According to r2SCAN+U+rVV10, CoThCl6 (P-31c) has a calculated electronic band gap of 3.42 eV.
At the r2SCAN+U level, NiIr2O5 (Cmcm) shows a calculated electronic band gap of 0.00 eV.
According to DFT (r2SCAN), TbTe (P4/nmm) (remark: 4f levels left out) has a calculated electronic band gap of 0.00 eV.
At the hybrid DFT (HSE06) level, Cs4Cd2GaVSe8 (C2) shows a calculated electronic band gap of 1.95 eV.
At the DFT (r2SCAN) level, PaNiAg4 (C2) shows a calculated electronic band gap of 0.00 eV.
At the DFT (r2SCAN) level, Cr5Sn2S6 (P-3m1) shows a calculated electronic band gap of 0.00 eV.
At the DFT (r2SCAN) level, MnCoGa2 (R-3m) shows a calculated electronic band gap of 0.00 eV.
According to DFT (r2SCAN), Ti2Co3CuIn2 (Pn-3m) has a calculated electronic band gap of 0.00 eV.